(NH4)2VOF4(010) surface (space group Pna21, No. 33), top layer H, then H (out of NH2), NH (out of NH2) and F; r2SCAN+U+rVV10; half the trace of the surface stress tensor (tensile positive): 0.5 N/m
C9H4FeN2O4(10-3) surface (space group P21/c, No. 14), top layer O (out of ON), then H, C (out of FeC2ON), a half-occupied layer of C4O2H2, FeCON (out of FeC2ON), C2OH, ON, C6H2, N (out of ON) and C2OH; r2SCAN+rVV10; ESS − EV (filled surface states): 0.18 eV; half the trace of the surface stress tensor (tensile positive): 0.1 N/m
Ba3Zr2Se7(101) surface (space group I4/mmm, No. 139), top layer a half-occupied layer of Ba, then Se; r2SCAN+rVV10; surface energy per unit area: 0.53 J/m²
(Ni0.25Fe0.75)2GeO4 (space group Fd-3m, No. 227), chemically disordered alloy; r2SCAN+U; V/N: 10.5 Å3/atom
dicalcium germanide (space group Fm-3m, No. 225), C_{Ge}, defect formation energy minimized over growth conditions; r2SCAN with HSE06 band edges; formation energy with the Fermi level at midgap: 2.04 eV
Y4N2S3 (space group Pnnm, No. 58), Mg_{Y}, 4g (0.21, 0.44, 0); HSE06 hybrid DFT (remark: further charges may be stable); trap level Et − Ev (2+/+): 0.98 eV; trap depth Ec − Et (2+/+): 1.15 eV; trap level Et − Ev (+/-): 1.01 eV; trap depth Ec − Et (+/-): 1.11 eV
CaRh3B2(0001) surface (space group P6/mmm, No. 191), top layer 3 Rh, then CaB2; r2SCAN meta-GGA; work function φ: 4.40 eV
ErCu4Al8(110) surface (space group I4/mmm, No. 139), top layer a half-occupied layer of Al, then 2 Al and 2 Cu and, on the other side, top layer a half-occupied layer of Al, then ErCu2; r2SCAN meta-GGA; avg. surface energy γs: 1.43 J/m²; azimuthally averaged mean surface stress (tensile > 0): 1.9 N/m
hafnia (space group Pca21, No. 29), Sr_{Hf}–F_{O}; HSE06 hybrid DFT (remark: shallow levels aren't counted); q_min (most negative stable charge): -3 e
Mg2ZnSeS2 (space group Cmc21, No. 36), V_{Mg}, defect formation energy minimized over growth conditions; r2SCAN with HSE06 band edges; formation energy at the VBM for charge state -2: 5.57 eV
Ag2CdGeTeSe3 (space group Cm, No. 8), F_{Se}, 2a site at (0.85, 0, 0.71); HSE06 hybrid DFT; trap level Et − Ev (+/0): 0.69 eV; trap depth Ec − Et (+/0): 0.01 eV
LiSr2(CN2)Br3 (space group Fd-3m), O on N's site, in the growth that favours it most; r2SCAN with HSE06 band edges (remark: further charges may be stable); formation energy with the Fermi level at midgap: 1.45 eV
Ca7In3O2(010) surface (space group Cmmm, No. 65), top layer Ca2O, then CaIn; r2SCAN meta-GGA; work function φ: 2.57 eV
Ba4B2ON4 (space group Cmce, No. 64), N_{O}; HSE06 hybrid DFT; trap level Et − Ev (+/0): 0.58 eV; trap depth Ec − Et (+/0): 3.42 eV; trap level Et − Ev (0/-): 1.78 eV; trap depth Ec − Et (0/-): 2.22 eV
Ca2LaRh(021) surface (space group Cmcm, No. 63), top layer Ca, then Ca and Rh; r2SCAN meta-GGA; half the trace of the surface stress tensor (tensile positive): 0.2 N/m
ordered Ga0.5Al0.5F3 (space group R-3, No. 148), Ti_{Al}; r2SCAN with HSE06 band edges; 0–0 transition energy for hole capture starting from charge state 0: 5.61 eV; lattice reorganization energy λ (h⁺ capture, initial q = 0): 1.55 eV; mean phonon energy Eph for capture of a hole by the 0 charge state: 75 meV; Huang–Rhys factor (lower bound) for hole capture in the 0 charge state: 20.7; classical energy barrier for hole capture by multiphonon emission at charge 0: 2.67 eV; PL peak position for radiative hole capture by the 0 charge state: 4.06 eV
Ba3Ge2B6O16(001) surface (space group P-1, No. 2), top layer O, then Ge, O, O and O, from the bulk band edges; r2SCAN meta-GGA; electron affinity (EA): 5.03 eV
ordered LaNiGe0.5Si0.5(10-10) surface (space group P-6m2, No. 187), top layer NiGe, then NiSi and, on the other side, top layer 2 La, then NiSi; r2SCAN meta-GGA; avg. surface energy γs: 1.56 J/m²; azimuthally averaged mean surface stress (tensile > 0): 0.5 N/m
SrMg2Sb2(0001) surface (space group P-3m1, No. 164), top layer Mg, then Sb; r2SCAN+rVV10; half the trace of the surface stress tensor (tensile positive): 0.3 N/m
Sc3Ni2Zn3(10-10) surface (space group P-62m, No. 189), top layer ScZn, then Zn; r2SCAN meta-GGA; work function φ: 3.40 eV
L21 CuAuZn2(111) surface, top layer a half-occupied layer of Cu, then Zn; r2SCAN meta-GGA; work function φ: 4.44 eV
Mo0.85Mn0.15Te2 (space group P63/mmc, No. 194), chemically disordered alloy; r2SCAN+rVV10; formation energy: -0.27 eV/atom
β-lithium phosphate, Ca_{Li}, 2a site at (0, 0.16, 0); r2SCAN with HSE06 band edges; trap level Et − Ev (+/-): 6.58 eV; trap depth Ec − Et (+/-): 1.43 eV
gadolinium scandate(11-20) surface (space group P63/mmc, No. 194), top layer GdScO3, then GdScO3; r2SCAN meta-GGA; surface energy per unit area: 1.32 J/m²
rutile tin dioxide (space group P42/mnm, No. 136), Pd_{Sn}; r2SCAN with HSE06 band edges (remark: further charges may be stable); unpaired electron count at charge +1: 1; unpaired electron count at charge 0: 0.00
CdSiAsP (space group I212121, No. 24), V_{Cd}; r2SCAN with HSE06 band edges; trap level Et − Ev (2+/0): 0.04 eV; trap depth Ec − Et (2+/0): 1.81 eV; trap level Et − Ev (0/2-): 0.33 eV; trap depth Ec − Et (0/2-): 1.51 eV
perovskite YGaO3 (space group Pnma), interstitial O, in the growth that favours it most; r2SCAN with HSE06 band edges; formation energy at the VBM for charge state +2: 1.92 eV; formation energy at the VBM for charge state +1: 2.38 eV; formation energy at the VBM for charge state 0: 3.56 eV; formation energy at the VBM for charge state -1: 7.28 eV; formation energy at the VBM for charge state -2: 10.55 eV
LN-type zinc metastannate, H_{i}, defect formation energy minimized over growth conditions; r2SCAN with HSE06 band edges; formation energy at the VBM for charge state +1: -1.94 eV; formation energy at the VBM for charge state 0: 1.19 eV
rhombohedral iron(III) fluoride(11-20) surface, top layer 2 F, then F; r2SCAN+U; ESS − EV (filled surface states): 1.10 eV; half the trace of the surface stress tensor (tensile positive): -0.3 N/m
Ba2CaSeO6(100) surface (space group Fm-3m, No. 225), top layer CaSeO4, then O, from the bulk band edges; HSE06 hybrid DFT; valence band maximum below the vacuum level: 6.45 eV
Sb2F7 (space group P21/m, No. 11), self-trapped electron polaron; r2SCAN+rVV10; self-trapping energy: 1.79 eV; level depth from the CBM (E_CBM − E): 3.64 eV; lattice distortion energy: 1.85 eV; hopping barrier: 0.64 eV
Mo15S19 (space group P63/m); r2SCAN meta-GGA; Mo–S nearest-neighbor distance: 2.40 Å